single-silanol-terminated (101) surface of α-cristobalite SiO2 with a hydroxyl density of 4.9 nm⁻², etch step (*NH)2(*O)SiF + HF(g) + NH3(g) → (*NH)2SiF2 + *OH + NH3(g) (HF breaking the Si-O back bond, with NH3 as the proton's relay; NH in place of two of the site's O neighbours), 1.63 nm² cell
functional: HSE06-D3(BJ)//r2SCAN+rVV10 with a CCSD(T) cluster correction
remark: r2SCAN+rVV10 missed its lab check on barriers; a better way to the gas may need less; a higher saddle may lie on the way; a proton is already shared or passed in the adsorbed state; the products lie above the transition state; the saddle covers only a later part of the step
largest forward energy span between any two states of the reaction profile, including desorption: 1.68 eV